Computed values

At the r²SCAN+rVV10 level, a C atom (bonded to H, 2 C and Sc; C-C 1.42 to 1.43 Å, C-Sc 2.44 Å) of intact adsorbed Sc(MeCp)3 on OH-terminated α-cristobalite SiO2(101) bearing 4.9 single Si–OH groups per square nanometer (0.61 nm⁻² coverage) (remark: partly dissociated, with a bond stretched by over 18%) shows a bond distance R(C–H) of 1.08 angstrom and a height above the topmost non-hydrogen atom of the adsorbate-free surface of 1.2 angstrom.

According to rev-vdW-DF2, a single I_Si substitution 0.6 Å below the Si-terminated (10-11) surface of hexagonal MoSi2 (I moves off-site on relaxation) has a height of I relative to the top atomic plane of the clean surface of 0.65 angstrom, an off-centre displacement of the iodine atom of 1.69 angstrom, a distance from the iodine atom to its nearest molybdenum neighbor of 2.78 angstrom, a distance from the iodine atom to its nearest silicon neighbor of 3.29 angstrom, a Bader charge of the iodine atom of -0.33 e and a maximum relaxation distance of any host atom of 1.07 angstrom.

At the HSE06 on r²SCAN geometries level, an H atom (neighbours Zn at 1.74 Å (which has 3 O), Zn at 1.81 Å (2 O); nearest O at 2.68 and 2.83 Å) at an O vacancy holding one H (charge -1; as H on metal; the missing O was bonded to 1 Ga and 3 Zn; nearest metals Zn at 1.3 Å, Ga at 1.7 Å, Zn at 2.0 Å, Zn at 2.1 Å and Zn at 3.2 Å) in amorphous Ga-Zn oxide (Ga:Zn = 1:2) (remark: such values missed their lab check, which had only other elements; a learned potential made the glass; it may ionize in a larger cell; metals trap two of the electrons, and in HSE06 such forms are almost never as stable as charge +1) shows an electric quadrupole coupling constant C_Q of the ²H nucleus of -0.030 MHz and an electric field gradient asymmetry parameter of 0.57.

According to r²SCAN on r²SCAN+rVV10 geometries, a surface Ge atom (bonded to 3 Ge, and to F of the adsorbate; 0.4 Å below the adsorbate-free surface's top heavy atom) beside reacted SF4 (split into F2S (on Ge) and 2 × F (on Ge)) on clean Ge(100)-p(2×2) surface with asymmetric dimers (0.78 nm⁻² coverage) (remark: other products may be lower) has a Q_Bader of Ge (ground state) of 0.61 e and a q_Bader(Ge) with the core hole (hole charge included) of 0.43 e.

According to rev-vdW-DF2//r²SCAN+rVV10, the reaction Ga* + 3 F* + 2 CF3COOH(g) → Ga vacancy + GaF(CF3COO)2(g) + 2 HF(g) at a top Ga atom (originally bonded to 3 F and 2 O) on F-terminated β-Ga2O3(010) (11.6 F/nm²) (surface unit cell of 1.37 nm²) (remark: r2SCAN+rVV10 missed its lab check on which materials etch; the surface is metastable, as it has a lower form) has an overall reaction energy per atom removed of 3.68 eV.

According to DD-r²SCAN, Cl on S's site next to a vacancy of S in zinc-blende ZnS (space group F-43m) (in its lowest form at each charge) (remark: the pair may not be bound; not checked against measurements) has a lowest of the three principal elastic dipole components, charge +3, Fermi level pinned to the VBM (positive = lattice dilation) of 15.9 eV, an elastic dipole tensor, middle principal component, q = +3, E_F at VBM, positive if the defect expands the lattice of 16.7 eV and an elastic dipole tensor, max. principal value (q = +3, E_F at VBM, > 0 for expansion) of 16.7 eV.

At the DD-r²SCAN + one-dimensional multiphonon theory with HSE06 coupling level, a defect pair of a vacancy on the Ga sublattice and Be at the Ga position (V_Ga–Be_Ga) in hexagonal GaN (μ_tot(q = -1) = 3 μB, μ_tot(q = -2) = 2 μB, q = -2 in a metastable atomic configuration) (remark: the spin is unsure; the carrier changes its orbital on the way; from an extrapolated curve; such values missed their lab check badly, and real capture can be far faster) shows an electron-capture cross section of the -1 charge state at 300 K, direct multiphonon process of 1.5e-24 cm².

According to rev-vdW-DF2, the elementary step Ir(CH2CHCHCH)* + * → Ir* + CH2CHCHCH* on Ir(100) (remark: this method puts whole depositions too far uphill) has a ΔE of reaction with adsorbates at infinite separation of -0.21 eV.

At the rev-vdW-DF2 with HSE06 band edges level, an interstitial Na atom (Na_i) in ordered ZnSe0.25S0.75 (space group P-43m, cubic) (chemically ordered alloy, elemental reservoirs (Δμ_i = 0 for all species)) (remark: a lower state may be missing; not checked against measurements) shows a formation energy with the Fermi level at midgap of 0.23 eV and a favored charge state for the Fermi level at the gap center of 1 e.

According to r²SCAN+rVV10, trisilylamine adsorbed on bare Ni(111) (coverage 1.20 per nm², intact) (remark: at best metastable, as a reacted form is lower in r2SCAN+rVV10) has a distortion energy of the surface on adsorption of 0.23 eV, an E_def(adsorbate) of 4.35 eV, an adsorbate-surface interaction energy E_int at the adsorbed geometry of -9.04 eV and a nonlocal dispersion contribution to the adsorption energy of -0.83 eV.

According to LAK on r²SCAN geometries, an O atom (bonded to 2 In and 1 Ga at 1.93 to 2.13 Å) in amorphous In-Ga oxide (In:Ga = 1:5) (defect-free, quenched sample 7) (remark: such values missed their lab check; a learned potential made the glass; the sign means little, as η is near 1) has a ¹⁷O quadrupolar coupling constant C_Q of -4.85 MHz.

At the DFT-HSE06 level, an As vacancy near the interface of In0.5Ga0.5As strained in-plane to the InP(001) lattice (6.6 Å into In0.5Ga0.5As from interface no. 1, site having 2 Ga and 2 In atoms as bonding partners) (remark: one site in one model; this method missed its lab check) shows an isotropic HFCC (115In) of the atom with the largest spin population, charge state +2 of 439.8 MHz.

According to PBEsol (partly with r²SCAN force constants) + T-matrix and Boltzmann transport, As at the O position (As_O) in ZnInGaO4 (space group R3m, rhombohedral) (ordered model, O site with 1 Ga and 3 Zn neighbors, q = -1, defect density 1e20 cm⁻³, without phonon-carrier scattering) (remark: the same calculation in r2SCAN missed its lab check on dopants that give free carriers; the defect's scattering is probably a little low; the change in the bonds probably reaches beyond the atoms calculated; the real, disordered material conducts heat much less well) has a 300 K lattice thermal conductivity k_⊥c of 17.5 W m-1 K-1 and a phonon thermal conductivity parallel to the c-axis at T = 300 K of 13.2 W m-1 K-1.

According to r²SCAN+rVV10//rev-vdW-DF2, CH3CH(CH3)OH(ads) → CH3CH(CH3)O(ads) + H(ads) on Rh(111) at a CH2CHCH2 precoverage of 3.0 nm⁻² (1.01 nm² surface supercell) (remark: the same calculation in rev-vdW-DF2 missed its lab check on clean surfaces' barriers; the slab's lower magnetic state isn't used; it binds differently on the clean surface) has a change in transition-state energy from the clean surface, with both energies relative to the gas of 0.05 eV.

According to r²SCAN+rVV10//rev-vdW-DF2, Al(CH2CHCH2)Cl adspecies on the Al termination of NiAl(100) (remark: the same calculation in rev-vdW-DF2 missed its lab check) has a formation energy referenced to solid Al and gas-phase CH4, HCl and H2 of 0.00 eV.

According to DFT-r2SCAN, ruthenium substituting for copper at the coincidence interface between Al-terminated θ-CuAl2(001) and N-terminated WC-type TaN(0001) (substitutional at the most loosely packed Cu site, 1.08 nm² per solute, 3:15 supercell matching, rotation 15°, in-plane strain in TaN of 0.1% and -3.7%) (remark: not checked against measurements; an idealized interface, with no sites tried inside the TaN) has an E_seg relative to a substitutional site in bulk CuAl2 (negative if bound) of 0.25 eV.

According to r²SCAN+rVV10, a (010) slab in vacuum with 9 cation layers cleaved from bulk θ-Al2O3 (space group C2/m) (clean slab, indexed to a 11.8 × 2.9 × 5.6 Å bulk cell) (remark: not checked against measurements) has a cation layer 1–2 spacing (surface layer = 1, avg. of both sides) of 1.653 angstrom.

At the rev-vdW-DF2//r²SCAN+rVV10 level, the reaction SiH4(g) + H* → SiH3* + H2(g) (exchange with a surface group; the molecule's Si atom gives one of its own H atoms to the leaving group, and takes the surface's) at a surface Si atom on H-covered (0001) surface of 4H-SiC (surface cell area 0.98 nm²) (remark: not checked against measurements) shows an activation energy from the adsorbed state of 2.25 eV, a relative energy of the transition state (zero = separated reactants) of 2.11 eV and an overall energy barrier including desorption (largest rise from any state to a later one) of 2.25 eV.

At the LAK ΔSCF on r²SCAN geometries level, a Ga atom (with a share of the trapped electrons; neighbours O at 1.85 and 1.86 Å; nearest metal In at 2.76 Å; 2.73 Å from the defect) at an O vacancy (charge 0; the missing O was bonded to 1 In and 2 Zn; nearest metals Zn at 1.9 Å, Zn at 2.0 Å, Ga at 2.7 Å, In at 2.7 Å and Zn at 3.5 Å) in a-InGaZnO (In:Ga:Zn = 1:1:2) (remark: not checked against measurements; a learned potential made the glass) shows a ΔBE(Ga 2p) relative to the Ga mean in the defect-free film of 0.12 eV.

At the transition-state theory with Eckart tunneling on PW6B95-D3(BJ)//ωB97X-D3(BJ) level, MoI4 + H2 → MoH2I4 (gas phase, oxidative addition) (remark: the same calculation in ωB97M-V missed its lab check on rates; in ωB97M-V at 300 °C it's limited by the product's own Gibbs energy, so only an upper bound; needs a change of spin, so may be far slower; may be far slower at low pressure; a path in another spin may be far faster; the path was sought to a higher form of the product, so it may be slower) shows a singlet-channel log₁₀[k_∞(100 °C)/(cm³ molecule⁻¹ s⁻¹)] of -27.6, a singlet-channel log₁₀[k_∞(200 °C)/(cm³ molecule⁻¹ s⁻¹)] of -24.3, a singlet-channel log₁₀[k_∞(300 °C)/(cm³ molecule⁻¹ s⁻¹)] of -22.1 and a singlet-channel log₁₀[k_∞(400 °C)/(cm³ molecule⁻¹ s⁻¹)] of -20.5.

According to ωB97X-D3(BJ), the product complex of the gas-phase protolysis Mo(N(CH3)2)4 + (CH3)2NNH2 → Mo(CH3N(CH3)NH)(N(CH3)2)3 + HN(CH3)2 (singlet spin state) has a ΔS with respect to the free reactants at 298 K and 1 bar of -184.6 J/(mol K) and a q_Hirshfeld (first reactant fragment) of 0.08 e.

At the BEEF-vdW + harmonic transition-state theory on rescaled rev-vdW-DF2 geometries and vibrations level, outward N diffusion at Al3Ta(110) (Al-terminated) (4.3 at./nm² of adsorbed N (3 per simulation cell), weakest-bound atom migrating from the deeper (2.15–5 Å) to the shallower (≤ 2.15 Å) subsurface region, most stable site in each, others as surface spectators) (remark: not checked against measurements) shows a log10 k (k in s⁻¹) at 200 °C of 6.4, a log10 k (k in s⁻¹) at 300 °C of 7.5 and a log10 k (k in s⁻¹) at 400 °C of 8.3.

According to DFT-r2SCAN, a Ga atom (bonded to 4 O; 2.09 Å from the defect) at an O vacancy with one H 2.8 Å away (charge -1; as H on metal; the missing O was bonded to 2 Ga and 1 Zn; the metals nearest to the vacant site are Ga at 1.5 Å, Zn at 1.9 Å, Ga at 2.1 Å, Zn at 3.3 Å and Ga at 3.4 Å) in gallium zinc oxide (amorphous, 1 Ga per 1 Zn) (remark: such values missed their lab check; a learned potential made the glass; metals trap two of the electrons) has a nuclear quadrupole coupling constant C_Q of ⁷¹Ga of 18.6 MHz and an electric field gradient asymmetry parameter of 0.74.

At the HSE06 on r²SCAN geometries level, interstitial Rh in amorphous Na2Si2O5 (charge 0 e, most stable site in each amorphous cell, cell-averaged) (remark: not checked against measurements; a learned potential made the glass) shows a dissolution energy with respect to a free Rh atom of -1.61 eV.

According to DFT-r2SCAN, a Ga atom (neighbours O at 1.88, 1.90, 1.98, 1.99 and 2.08 Å; nearest metal Ga at 2.95 Å; 2.54 Å from the defect) at interstitial H (charge +1; as a hydroxyl; nearest metals Ga at 2.5 Å, Ga at 2.5 Å, Ga at 3.3 Å, Zn at 3.4 Å and Ga at 3.5 Å) in a-InGaZnO (In:Ga:Zn = 1:3:2) (remark: not checked against measurements; a learned potential made the glass; without the cell's charged background, about 0.2 eV higher per unit of positive charge; with the core hole its sign may differ) has an initial-state Ga 1s core-level binding energy shift relative to the Ga average in the defect-free film of 0.76 eV and a change in the atom's initial-state Ga 1s binding energy on introducing the defect of 0.57 eV.

According to r²SCAN + harmonic transition-state theory, migration of the Cl interstitial in RuO2 (space group P42/mnm, tetragonal) (parallel to [001], the direction of highest diffusivity, at equilibrium Cl replaces one O and pushes it off its site) (remark: not checked against measurements; run without spin, though r2SCAN would give the crystal moments; one saddle of the network is mostly a move of host atoms, with an assumed prefactor; an unconverged hop may be higher; most of the impurity would be trapped at vacancies, so a measured diffusivity would be lower; reaching this path from the most stable site may cost more) has a log10 of the diffusion coefficient in m²/s at 100 °C of -20.3, a log10 of the diffusion coefficient in m²/s at 400 °C of -14.4, a log10 of the diffusion coefficient in m²/s at 800 °C of -11.6, an effective activation energy of diffusivity, −k_B d(ln D)/d(1/T), at 400 °C of 0.99 eV and a log10 D_0 (D_0 in m²/s, T = 400 °C) of -7.0.

According to HSE06+D3(BJ), a NH-decorated S vacancy near the interface of amorphous HfO2 on a WS2 monolayer (defect depth 1.5 Å from interface 1, host monolayer WS2) (remark: one site in one model; the passivant doesn't stay bonded at the defect) has a total spin magnetic moment (q = +1) of 1 μ_B and a highest Hirshfeld atomic spin density, on N, q = +1 of 0.20 μ_B.

According to optB88-vdW//rev-vdW-DF2, the splitting of CH2CH2N(CH2)CH2* into CH2CH2NCH2* and CH2* on the Ni2Al3(10-11) surface with aluminum as the outermost layer (remark: the same calculation in rev-vdW-DF2 missed its lab check) has an activation energy from the adsorbed reactant of 1.47 eV.

At the transition-state theory on r²SCAN+rVV10 level, the reaction Si-O + H2S → Si-SH + H-O of one molecule with one Si-O bond in methyl-terminated OSG (SiCOH) with Me/Si ≈ 0.33 (Si30C10O55H30 cell) (a single typical 1.6 Å bond between the attacked Si (bound to 4 O) and the leaving O (bound to 2 Si, bond angle 145°)) (remark: not checked against measurements; the glass is a bond-switching model; no tunnelling or back reaction) shows a pre-exponential factor including the ZPE term at 900 °C (log10 of the value in s⁻¹) of 11.0.

At the HISS level, an O vacancy with added F near the interface of orthorhombic Hf0.5Zr0.5O2(100) on amorphous SiO2 (1.9 Å into the amorphous SiO2 from interface 1) (remark: one site in one model; not checked against measurements) shows a passivation reaction energy (negative if exothermic) exchanging atoms with F2 molecules, Fermi level at mid-gap of orthorhombic Hf0.5Zr0.5O2 of -4.37 eV and a passivation reaction energy (negative if exothermic) from HF, releasing 1/2 H2 (Fermi level at mid-gap of orthorhombic Hf0.5Zr0.5O2) of -1.33 eV.

At the r²SCAN+rVV10 level, the band of the antisymmetric C-H stretch of CH3 bonded to C (4 modes per cell) at the reacting site after the step Si-H* + Hf(MeCp)2Me(OMe) → Si-Hf(MeCp)2(OMe)* + CH4 on H-passivated Si(100)-2×1 surface made up of H–Si–Si–H dimers (1.2 nm² supercell) (remark: the product may have lower forms) shows a mean harmonic wavenumber weighted by IR intensity of 3089 1/cm, an anharmonic frequency (Morse estimate) of 2959 1/cm and a harmonic frequency with H replaced by D of 2286 1/cm.

According to ωB97X-D3(BJ), the product complex of the gas-phase abstraction Al(CH3CH(CH3)O)(CH3)2 + O → Al(CH3CH(CH2)O)(CH3)2 + OH (spin multiplicity 3) has a d(C–H) for the bond broken by the reaction of 2.79 angstrom, a bond order (Mayer) of the C–H bond broken on going from reactants to products of 0.02, a separation of the oxygen and hydrogen atoms between which the reaction forms a bond of 0.96 angstrom and a bond order (Mayer) of the O–H bond formed on going from reactants to products of 0.93.